First-principles data

crystal & space group & case & theory & remark & result \\
\hline
W2Ni6MgZn3 & I4mm & - & DFT-r2SCAN & - & mass density 10.53 g/cm3; avg. NN distance r$_{NN}$ 2.536 Å; lattice constant a 3.784 Å; c 20.71 Å; mean interatomic distance between zinc and its 12 nearest neighbouring atoms 2.574 Å; mean interatomic distance between magnesium and its 12 nearest neighbouring atoms 2.612 Å \\
SnBi4S7 & P-3m1 & -1.2% uniaxial strain along [11-20] & rVV10 & without LO-TO splitting & maximum zone-center phonon frequency (no LO-TO splitting) 251 cm⁻¹ \\
CsAgBr2 & R-3m & - & PET-OMat-S (machine-learned potential) & - & E$_{form}$ -1.11 eV/atom \\
orthorhombic Sr$_{2}$HfSe$_{4}$ & Pbam & with the lattice vectors of Sr$_{2}$HfS$_{4}$ & DFT-r2SCAN & - & avg. NN distance r$_{NN}$ 2.705 Å; average distance from the Se site to the atoms in its nearest-neighbour shell 2.652 Å \\